Calculated properties

thermal ALD of TiSi2 on Si-terminated C54-TiSi2(111) from Ti(N(CH3)2)2Cl2, then SiH3CH3, doses: 10 Pa for 2 s then 100 Pa for 10 s, with 5 s purges; a mean-field microkinetic model on r2SCAN+rVV10//rev-vdW-DF2 (worse than guessing on published processes) (remark: this model missed its lab check; growth from the precursor alone may be false; the model has no sink for the precursor's carbon, so any that stays limits growth; saturation is unsure, as dense layers rebuild the surface; no growth of TiSi2, with solid C favoured; that may be false, as this functional puts deposition too far uphill; the precursor alone deposits more if its residues can form a compound); net per-cycle Si growth at 400 °C: 0.00 atoms/nm²; net per-cycle Ti growth at 400 °C: 0.00 atoms/nm²
Ta(N(CH3)2)5/SiCl4/H2 thermal ALD of TaSi2 on Si-terminated TaSi2(10-12), doses: 10 Pa for 2 s then 100 Pa for 10 s then 100 Pa for 10 s, with 5 s purges; a mean-field microkinetic model on rev-vdW-DF2 (worse than guessing on published processes) (remark: this model missed its lab check; the model has no sink for the precursor's carbon, so any that stays limits growth; saturation is unsure, as dense layers rebuild the surface; no growth of TaSi2, with solid C favoured; that may be false, as this functional puts deposition too far uphill; not yet steady); net per-cycle Si growth at 400 °C: 0.0086 atoms/nm²; net per-cycle Ta growth at 400 °C: 0.00 atoms/nm²